Calculated properties

NiSc$_{2}$ (No. 227), r2SCAN structure | PBEsol + Boltzmann transport with a constant mean free path (remark: the same calculation in r2SCAN missed its lab check) | ordinary Hall coefficient R$_{0}$ in the weak-field limit at 295 K (negative for electron-like carriers) 4.04 ×10⁻¹⁰ m³/C
Pb$_{3}$La$_{5}$P (No. 193), r2SCAN structure | r2SCAN + Boltzmann transport with a constant relaxation time (remark: this method missed its lab check on Hall coefficients for a constant mean free path; its Fermi surface is small, so slight doping could change this greatly; the mean Hall coefficient's sign depends on the scattering that is assumed) | weak-field ordinary Hall coefficient at 295 K with the magnetic field along the a axis 228 ×10⁻¹⁰ m³/C | low-field ordinary Hall coefficient R$_{H}$ at 295 K for B ∥ c -177 ×10⁻¹⁰ m³/C | ordinary ⟨R$_{H}$⟩ (295 K, B → 0, orientation average) 92.8 ×10⁻¹⁰ m³/C
LuAu2In (Fm-3m), r2SCAN structure | LAK + Boltzmann transport with a constant relaxation time (remark: the same calculation in r2SCAN missed its lab check on Hall coefficients for a constant mean free path; the mean Hall coefficient's sign depends on the scattering that is assumed) | ordinary Hall coefficient R$_{0}$ in the weak-field limit at 295 K (negative for electron-like carriers) -0.211 ×10⁻¹⁰ m³/C
Sn$_{4}$Ir$_{4}$Sr$_{3}$ (No. 217), r2SCAN structure | r2SCAN + SOC + Boltzmann transport with a constant mean free path (remark: the same calculation in r2SCAN missed its lab check; the mean Hall coefficient's sign depends on the scattering that is assumed) | ordinary Hall coefficient R$_{0}$ in the weak-field limit at 295 K (negative for electron-like carriers) 4.74 ×10⁻¹⁰ m³/C
YMgTl (P-62m), r2SCAN structure | r2SCAN + Boltzmann transport with a constant mean free path (remark: this method missed its lab check; the mean Hall coefficient's sign depends on the scattering that is assumed; the bands' parts of the mean Hall coefficient nearly cancel, so unequal scattering could change even its sign; so anisotropic that a polycrystal's value can lie far from the mean) | weak-field ordinary Hall coefficient at 295 K with the magnetic field along the a axis -72.5 ×10⁻¹⁰ m³/C | low-field ordinary Hall coefficient R$_{H}$ at 295 K for B ∥ c 125 ×10⁻¹⁰ m³/C | ordinary ⟨R$_{H}$⟩ (295 K, B → 0, orientation average) -6.51 ×10⁻¹⁰ m³/C
AgMgLa (No. 189), r2SCAN structure | r2SCAN + SOC + Boltzmann transport with a constant relaxation time (remark: the same calculation in r2SCAN missed its lab check on Hall coefficients for a constant mean free path) | weak-field ordinary Hall coefficient at 295 K with the magnetic field along the a axis 1.61 ×10⁻¹⁰ m³/C | low-field ordinary Hall coefficient R$_{H}$ at 295 K for B ∥ c 9.09 ×10⁻¹⁰ m³/C | ordinary ⟨R$_{H}$⟩ (295 K, B → 0, orientation average) 4.10 ×10⁻¹⁰ m³/C
Y5Ru2 (C2/c), r2SCAN structure, axes b < c < a | HSE06 + Boltzmann transport with a constant mean free path (remark: the same calculation in r2SCAN missed its lab check) | ordinary ⟨R$_{H}$⟩ (295 K, B → 0, orientation average) -7.54 ×10⁻¹⁰ m³/C
Zn$_{4}$Pd$_{4}$La$_{3}$ (No. 71), r2SCAN structure, axes a < b < c | LAK + Boltzmann transport with a constant relaxation time (remark: the same calculation in r2SCAN missed its lab check on Hall coefficients for a constant mean free path) | weak-field ordinary Hall coefficient at 295 K with the magnetic field along the a axis -3.67 ×10⁻¹⁰ m³/C | ordinary Hall coefficient R$_{0}$ at 295 K in a weak field parallel to b (negative for electron-like carriers) 0.168 ×10⁻¹⁰ m³/C | low-field ordinary Hall coefficient R$_{H}$ at 295 K for B ∥ c -0.950 ×10⁻¹⁰ m³/C | ordinary ⟨R$_{H}$⟩ (295 K, B → 0, orientation average) -1.48 ×10⁻¹⁰ m³/C
Ca$_{2}$N (No. 166), r2SCAN structure | r2SCAN + Boltzmann transport with a constant mean free path (remark: this method missed its lab check; without dispersion, so weakly bound layers or chains may lie too far apart; so anisotropic that a polycrystal's value can lie far from the mean) | weak-field ordinary Hall coefficient at 295 K with the magnetic field along the a axis -2.37 ×10⁻¹⁰ m³/C | low-field ordinary Hall coefficient R$_{H}$ at 295 K for B ∥ c -4.44 ×10⁻¹⁰ m³/C | ordinary ⟨R$_{H}$⟩ (295 K, B → 0, orientation average) -3.06 ×10⁻¹⁰ m³/C
antiperovskite SnY$_{3}$C, r2SCAN structure | PBEsol + Boltzmann transport with a constant mean free path (remark: the same calculation in r2SCAN missed its lab check) | ordinary Hall coefficient R$_{0}$ in the weak-field limit at 295 K (negative for electron-like carriers) -6.25 ×10⁻¹⁰ m³/C
GaCu$_{2}$Ca$_{2}$ (No. 71), r2SCAN structure, axes a < b < c | LAK + Boltzmann transport with a constant mean free path (remark: the same calculation in r2SCAN missed its lab check; the mean Hall coefficient's sign depends on the scattering that is assumed; so anisotropic that a polycrystal's value can lie far from the mean) | weak-field ordinary Hall coefficient at 295 K with the magnetic field along the a axis -2.86 ×10⁻¹⁰ m³/C | ordinary Hall coefficient R$_{0}$ at 295 K in a weak field parallel to b (negative for electron-like carriers) 2.64 ×10⁻¹⁰ m³/C | low-field ordinary Hall coefficient R$_{H}$ at 295 K for B ∥ c 3.56 ×10⁻¹⁰ m³/C | ordinary ⟨R$_{H}$⟩ (295 K, B → 0, orientation average) 1.11 ×10⁻¹⁰ m³/C
Heusler InNi$_{2}$Sc | r2SCAN + Boltzmann transport with electron-phonon scattering (remark: this method missed its lab check on Hall coefficients for a constant mean free path) | ordinary Hall coefficient R$_{0}$ in the weak-field limit at 295 K (negative for electron-like carriers) 0.878 ×10⁻¹⁰ m³/C | lattice-scattering-limited Hall mobility at 295 K 6.0 cm²/(V s)
Al$_{13}$Ba$_{7}$ (No. 164), r2SCAN structure | r2SCAN + Boltzmann transport with a constant relaxation time (remark: this method missed its lab check on Hall coefficients for a constant mean free path; a component's sign depends on the scattering that is assumed; so anisotropic that a polycrystal's value can lie far from the mean) | weak-field ordinary Hall coefficient at 295 K with the magnetic field along the a axis 6.77 ×10⁻¹⁰ m³/C | low-field ordinary Hall coefficient R$_{H}$ at 295 K for B ∥ c -2.31 ×10⁻¹⁰ m³/C | ordinary ⟨R$_{H}$⟩ (295 K, B → 0, orientation average) 3.74 ×10⁻¹⁰ m³/C
NbReSi (Ima2), r2SCAN structure, axes c < a < b | PBEsol + Boltzmann transport with a constant relaxation time (remark: the same calculation in r2SCAN missed its lab check on Hall coefficients for a constant mean free path; the mean Hall coefficient's sign depends on the scattering that is assumed) | weak-field ordinary Hall coefficient at 295 K with the magnetic field along the a axis 5.62 ×10⁻¹⁰ m³/C | ordinary Hall coefficient R$_{0}$ at 295 K in a weak field parallel to b (negative for electron-like carriers) -12.8 ×10⁻¹⁰ m³/C | low-field ordinary Hall coefficient R$_{H}$ at 295 K for B ∥ c 0.019 ×10⁻¹⁰ m³/C | ordinary ⟨R$_{H}$⟩ (295 K, B → 0, orientation average) -2.38 ×10⁻¹⁰ m³/C
YPd2Si (Pnma), r2SCAN structure, axes c < b < a | PBEsol + Boltzmann transport with a constant relaxation time (remark: the same calculation in r2SCAN missed its lab check on Hall coefficients for a constant mean free path; so anisotropic that a polycrystal's value can lie far from the mean) | weak-field ordinary Hall coefficient at 295 K with the magnetic field along the a axis -10.7 ×10⁻¹⁰ m³/C | ordinary Hall coefficient R$_{0}$ at 295 K in a weak field parallel to b (negative for electron-like carriers) 0.315 ×10⁻¹⁰ m³/C | low-field ordinary Hall coefficient R$_{H}$ at 295 K for B ∥ c -6.21 ×10⁻¹⁰ m³/C | ordinary ⟨R$_{H}$⟩ (295 K, B → 0, orientation average) -5.52 ×10⁻¹⁰ m³/C
PtBaSb (No. 187), r2SCAN structure | PBEsol + Boltzmann transport with a constant mean free path (remark: the same calculation in r2SCAN missed its lab check; without dispersion, so weakly bound layers or chains may lie too far apart; so anisotropic that a polycrystal's value can lie far from the mean) | weak-field ordinary Hall coefficient at 295 K with the magnetic field along the a axis 7.07 ×10⁻¹⁰ m³/C | low-field ordinary Hall coefficient R$_{H}$ at 295 K for B ∥ c 5.45 ×10⁻¹⁰ m³/C | ordinary ⟨R$_{H}$⟩ (295 K, B → 0, orientation average) 6.53 ×10⁻¹⁰ m³/C
Bi$_{2}$Pd$_{2}$Ba (No. 11), r2SCAN structure, axes b < a < c | PBEsol + Boltzmann transport with a constant relaxation time (remark: the same calculation in r2SCAN missed its lab check on Hall coefficients for a constant mean free path; without dispersion, so weakly bound layers or chains may lie too far apart; so anisotropic that a polycrystal's value can lie far from the mean) | ordinary ⟨R$_{H}$⟩ (295 K, B → 0, orientation average) 3.60 ×10⁻¹⁰ m³/C
PtBaGe$_{3}$ (No. 107), r2SCAN structure | LAK + Boltzmann transport with a constant relaxation time (remark: the same calculation in r2SCAN missed its lab check on Hall coefficients for a constant mean free path; a component's sign depends on the scattering that is assumed) | weak-field ordinary Hall coefficient at 295 K with the magnetic field along the a axis 2.96 ×10⁻¹⁰ m³/C | low-field ordinary Hall coefficient R$_{H}$ at 295 K for B ∥ c 5.55 ×10⁻¹⁰ m³/C | ordinary ⟨R$_{H}$⟩ (295 K, B → 0, orientation average) 3.82 ×10⁻¹⁰ m³/C
Sn$_{7}$Ir$_{3}$ (No. 229), r2SCAN structure | r2SCAN + Boltzmann transport with a constant relaxation time (remark: this method missed its lab check on Hall coefficients for a constant mean free path) | ordinary Hall coefficient R$_{0}$ in the weak-field limit at 295 K (negative for electron-like carriers) 161 ×10⁻¹⁰ m³/C
Ga$_{2}$Ni$_{3}$Y (No. 191), r2SCAN structure | r2SCAN + SOC + Boltzmann transport with a constant mean free path (remark: the same calculation in r2SCAN missed its lab check; the mean Hall coefficient's sign depends on the scattering that is assumed; so anisotropic that a polycrystal's value can lie far from the mean) | weak-field ordinary Hall coefficient at 295 K with the magnetic field along the a axis -2.21 ×10⁻¹⁰ m³/C | low-field ordinary Hall coefficient R$_{H}$ at 295 K for B ∥ c -4.26 ×10⁻¹⁰ m³/C | ordinary ⟨R$_{H}$⟩ (295 K, B → 0, orientation average) -2.89 ×10⁻¹⁰ m³/C
ZrIr3B4 (P63/m), r2SCAN structure | r2SCAN + SOC + Boltzmann transport with a constant mean free path (remark: the same calculation in r2SCAN missed its lab check; so anisotropic that a polycrystal's value can lie far from the mean) | weak-field ordinary Hall coefficient at 295 K with the magnetic field along the a axis -6.78 ×10⁻¹⁰ m³/C | low-field ordinary Hall coefficient R$_{H}$ at 295 K for B ∥ c 2.14 ×10⁻¹⁰ m³/C | ordinary ⟨R$_{H}$⟩ (295 K, B → 0, orientation average) -3.81 ×10⁻¹⁰ m³/C
CdPd$_{5}$P (No. 123), r2SCAN structure | PBEsol + Boltzmann transport with a constant mean free path (remark: the same calculation in r2SCAN missed its lab check; the mean Hall coefficient's sign depends on the scattering that is assumed) | weak-field ordinary Hall coefficient at 295 K with the magnetic field along the a axis 3.25 ×10⁻¹⁰ m³/C | low-field ordinary Hall coefficient R$_{H}$ at 295 K for B ∥ c 0.133 ×10⁻¹⁰ m³/C | ordinary ⟨R$_{H}$⟩ (295 K, B → 0, orientation average) 2.21 ×10⁻¹⁰ m³/C
CdZr$_{2}$ (No. 139), r2SCAN structure | r2SCAN + SOC + Boltzmann transport with a constant relaxation time (remark: the same calculation in r2SCAN missed its lab check on Hall coefficients for a constant mean free path; a component's sign depends on the scattering that is assumed) | weak-field ordinary Hall coefficient at 295 K with the magnetic field along the a axis 6.78 ×10⁻¹⁰ m³/C | low-field ordinary Hall coefficient R$_{H}$ at 295 K for B ∥ c -0.876 ×10⁻¹⁰ m³/C | ordinary ⟨R$_{H}$⟩ (295 K, B → 0, orientation average) 4.23 ×10⁻¹⁰ m³/C
Sn$_{2}$Cu$_{5}$Te$_{7}$ (No. 5), r2SCAN structure, axes b < c < a | PBEsol + Boltzmann transport with a constant mean free path (remark: the same calculation in r2SCAN missed its lab check; without dispersion, so weakly bound layers or chains may lie too far apart) | ordinary ⟨R$_{H}$⟩ (295 K, B → 0, orientation average) 15.2 ×10⁻¹⁰ m³/C
Nb$_{3}$B$_{4}$ (No. 71), r2SCAN structure, axes a < b < c | LAK + Boltzmann transport with a constant mean free path (remark: the same calculation in r2SCAN missed its lab check) | weak-field ordinary Hall coefficient at 295 K with the magnetic field along the a axis -2.68 ×10⁻¹⁰ m³/C | ordinary Hall coefficient R$_{0}$ at 295 K in a weak field parallel to b (negative for electron-like carriers) -0.137 ×10⁻¹⁰ m³/C | low-field ordinary Hall coefficient R$_{H}$ at 295 K for B ∥ c -1.40 ×10⁻¹⁰ m³/C | ordinary ⟨R$_{H}$⟩ (295 K, B → 0, orientation average) -1.40 ×10⁻¹⁰ m³/C
CoLuC$_{2}$ (No. 38), r2SCAN structure, axes a < b < c | HSE06 + Boltzmann transport with a constant mean free path (remark: the same calculation in r2SCAN missed its lab check; a component's sign depends on the scattering that is assumed; so anisotropic that a polycrystal's value can lie far from the mean) | weak-field ordinary Hall coefficient at 295 K with the magnetic field along the a axis 10.3 ×10⁻¹⁰ m³/C | ordinary Hall coefficient R$_{0}$ at 295 K in a weak field parallel to b (negative for electron-like carriers) 0.358 ×10⁻¹⁰ m³/C | low-field ordinary Hall coefficient R$_{H}$ at 295 K for B ∥ c -13.8 ×10⁻¹⁰ m³/C | ordinary ⟨R$_{H}$⟩ (295 K, B → 0, orientation average) -1.03 ×10⁻¹⁰ m³/C
rock-salt ZrN | PBEsol + Boltzmann transport with electron-phonon scattering (remark: the same calculation in r2SCAN missed its lab check on Hall coefficients for a constant mean free path) | ordinary Hall coefficient R$_{0}$ in the weak-field limit at 295 K (negative for electron-like carriers) -1.34 ×10⁻¹⁰ m³/C | lattice-scattering-limited Hall mobility at 295 K 12 cm²/(V s)
Ga-I, r2SCAN structure, axes a < c < b | HSE06 + Boltzmann transport with a constant relaxation time (remark: the same calculation in r2SCAN missed its lab check on Hall coefficients for a constant mean free path; a component's sign depends on the scattering that is assumed; so anisotropic that a polycrystal's value can lie far from the mean) | weak-field ordinary Hall coefficient at 295 K with the magnetic field along the a axis -5.45 ×10⁻¹⁰ m³/C | ordinary Hall coefficient R$_{0}$ at 295 K in a weak field parallel to b (negative for electron-like carriers) -1.10 ×10⁻¹⁰ m³/C | low-field ordinary Hall coefficient R$_{H}$ at 295 K for B ∥ c -8.00 ×10⁻¹⁰ m³/C | ordinary ⟨R$_{H}$⟩ (295 K, B → 0, orientation average) -4.85 ×10⁻¹⁰ m³/C
ZrVP (Pnma), r2SCAN structure, axes b < a < c | PBEsol + Boltzmann transport with a constant relaxation time (remark: the same calculation in r2SCAN missed its lab check on Hall coefficients for a constant mean free path; the mean Hall coefficient's sign depends on the scattering that is assumed) | weak-field ordinary Hall coefficient at 295 K with the magnetic field along the a axis 1.33 ×10⁻¹⁰ m³/C | ordinary Hall coefficient R$_{0}$ at 295 K in a weak field parallel to b (negative for electron-like carriers) -1.32 ×10⁻¹⁰ m³/C | low-field ordinary Hall coefficient R$_{H}$ at 295 K for B ∥ c -5.56 ×10⁻¹⁰ m³/C | ordinary ⟨R$_{H}$⟩ (295 K, B → 0, orientation average) -1.85 ×10⁻¹⁰ m³/C
Pd$_{3}$La$_{7}$ (No. 186), r2SCAN structure | r2SCAN + Boltzmann transport with a constant relaxation time (remark: this method missed its lab check on Hall coefficients for a constant mean free path) | weak-field ordinary Hall coefficient at 295 K with the magnetic field along the a axis 4.10 ×10⁻¹⁰ m³/C | low-field ordinary Hall coefficient R$_{H}$ at 295 K for B ∥ c -10.2 ×10⁻¹⁰ m³/C | ordinary ⟨R$_{H}$⟩ (295 K, B → 0, orientation average) -0.666 ×10⁻¹⁰ m³/C
Li2AuTl (F-43m), r2SCAN structure | LAK + Boltzmann transport with a constant mean free path (remark: the same calculation in r2SCAN missed its lab check; the lattice has imaginary phonons at 295 K in one or more functionals) | ordinary Hall coefficient R$_{0}$ in the weak-field limit at 295 K (negative for electron-like carriers) 0.588 ×10⁻¹⁰ m³/C
TiP-type HfAs, r2SCAN structure | HSE06 + Boltzmann transport with a constant mean free path (remark: the same calculation in r2SCAN missed its lab check) | weak-field ordinary Hall coefficient at 295 K with the magnetic field along the a axis -15.3 ×10⁻¹⁰ m³/C | low-field ordinary Hall coefficient R$_{H}$ at 295 K for B ∥ c -9.13 ×10⁻¹⁰ m³/C | ordinary ⟨R$_{H}$⟩ (295 K, B → 0, orientation average) -13.3 ×10⁻¹⁰ m³/C